Task: estimate the r²SCAN result for CrVO4-type indium(III) phosphate (T/K = 600).
Answer: cutoff frequency for 50% of the phonon heat transport in 100 nm grains 83 cm⁻¹ and cutoff frequency for 90% of the phonon heat transport in 100 nm grains 245 cm⁻¹

Q: What does r²SCAN + SOC give for holes in Sc2TiO5 (Cmc21)?
A: The S (600 K, doping 1e+18 cm⁻³) is 751 μV/K, the S (600 K, doping 1e+19 cm⁻³) is 553 μV/K, the S (600 K, doping 1e+20 cm⁻³) is 358 μV/K and the S (600 K, doping 1e+21 cm⁻³) is 180 μV/K.